- monoclinic GeIrS3 (P2_1/m): r²SCAN+rVV10 Ge 4s partial density of states at the Fermi level per eV per Ge atom 0.15, Ge 4p partial density of states at the Fermi level per eV per Ge atom 0.16, Ir 5d partial density of states at the Fermi level per eV per Ir atom 0.27, S 3p partial density of states at the Fermi level per eV per S atom 0.19
- monoclinic Ag2Pd3Pt (P2_1/m): r²SCAN Pd 4d partial density of states at the Fermi level per eV per Pd atom 1.25, Pt 5d partial density of states at the Fermi level per eV per Pt atom 1.16, Ag 4d partial density of states at the Fermi level per eV per Ag atom 0.078
- MgIn8Sn2 (P4/mmm): r²SCAN In 5s partial density of states at the Fermi level per eV per In atom 0.13, In 5p partial density of states at the Fermi level per eV per In atom 0.33, Sn 5s partial density of states at the Fermi level per eV per Sn atom 0.093, Sn 5p partial density of states at the Fermi level per eV per Sn atom 0.37
- monoclinic HfK2PuS4 (P2/m): r²SCAN Pu 6d partial density of states at the Fermi level per eV per Pu atom 0.27, Pu 5f partial density of states at the Fermi level per eV per Pu atom 1.73, Hf 5d partial density of states at the Fermi level per eV per Hf atom 0.71, S 3p partial density of states at the Fermi level per eV per S atom 0.043
- Y2Cu4Zn3Al (P-4m2): r²SCAN Y 4d partial density of states at the Fermi level per eV per Y atom 1.07, Cu 3d partial density of states at the Fermi level per eV per Cu atom 0.11, Zn 3d partial density of states at the Fermi level per eV per Zn atom 0.013, Al 3p partial density of states at the Fermi level per eV per Al atom 0.80
- orthorhombic AgLaPdSr (Amm2): r²SCAN Sr 4d partial density of states at the Fermi level per eV per Sr atom 0.61, La 5d partial density of states at the Fermi level per eV per La atom 1.32, La 4f partial density of states at the Fermi level per eV per La atom 0.11, Pd 4d partial density of states at the Fermi level per eV per Pd atom 0.11, Ag 4d partial density of states at the Fermi level per eV per Ag atom 0.033
- La4Al3Si (Pmm2): r²SCAN La 5d partial density of states at the Fermi level per eV per La atom 0.86, La 4f partial density of states at the Fermi level per eV per La atom 0.059, Al 3p partial density of states at the Fermi level per eV per Al atom 0.44, Si 3p partial density of states at the Fermi level per eV per Si atom 0.14
- tetragonal HfRh6V (P4/mmm): r²SCAN Hf 5d partial density of states at the Fermi level per eV per Hf atom 0.27, V 3d partial density of states at the Fermi level per eV per V atom 0.60, Rh 4d partial density of states at the Fermi level per eV per Rh atom 0.54
- orthorhombic Ga9In3Sn2 (Immm): r²SCAN In 5s partial density of states at the Fermi level per eV per In atom 0.12, In 5p partial density of states at the Fermi level per eV per In atom 0.23, Ga 4s partial density of states at the Fermi level per eV per Ga atom 0.091, Ga 4p partial density of states at the Fermi level per eV per Ga atom 0.26, Sn 5s partial density of states at the Fermi level per eV per Sn atom 0.082, Sn 5p partial density of states at the Fermi level per eV per Sn atom 0.31
- CrMnNi14 (P4/mmm): r²SCAN Cr 3d partial density of states at the Fermi level per eV per Cr atom 2.20, Mn 3d partial density of states at the Fermi level per eV per Mn atom 0.30, Ni 3d partial density of states at the Fermi level per eV per Ni atom 1.18
- Y10IrSb5 (Pmc21): r²SCAN+rVV10 Y 4d partial density of states at the Fermi level per eV per Y atom 0.76, Ir 5d partial density of states at the Fermi level per eV per Ir atom 0.19, Sb 5s partial density of states at the Fermi level per eV per Sb atom 0.009, Sb 5p partial density of states at the Fermi level per eV per Sb atom 0.098
- tetragonal LaOPTi (P4/nmm): r²SCAN La 5d partial density of states at the Fermi level per eV per La atom 0.19, La 4f partial density of states at the Fermi level per eV per La atom 0.046, Ti 3d partial density of states at the Fermi level per eV per Ti atom 1.40, P 3p partial density of states at the Fermi level per eV per P atom 0.15, O 2p partial density of states at the Fermi level per eV per O atom 0.030
- orthorhombic Hf2MgZr2 (Cmcm): r²SCAN Hf 5d partial density of states at the Fermi level per eV per Hf atom 0.51, Zr 4d partial density of states at the Fermi level per eV per Zr atom 0.93
- Zr4RhGe (I422): r²SCAN Zr 4d partial density of states at the Fermi level per eV per Zr atom 0.92, Rh 4d partial density of states at the Fermi level per eV per Rh atom 0.45, Ge 4s partial density of states at the Fermi level per eV per Ge atom 0.015, Ge 4p partial density of states at the Fermi level per eV per Ge atom 0.17
- Nb3RhIr2 (P4/mmm): r²SCAN Nb 4d partial density of states at the Fermi level per eV per Nb atom 0.94, Rh 4d partial density of states at the Fermi level per eV per Rh atom 0.42, Ir 5d partial density of states at the Fermi level per eV per Ir atom 0.41
- orthorhombic NbP2Ru3 (Pmc2_1): r²SCAN Nb 4d partial density of states at the Fermi level per eV per Nb atom 1.18, Ru 4d partial density of states at the Fermi level per eV per Ru atom 0.66, P 3p partial density of states at the Fermi level per eV per P atom 0.12